Task: estimate the r2SCAN+D3(BJ) result for monoclinic LiTlBr₂Cl₂ [Cm, No. 8].
Answer: ΔE_f -1.24 eV/atom

Q: What does DFT (r2SCAN) give for Cd2HgSSe2 [Cmc21]?
A: The ΔE_f is -0.58 eV/atom.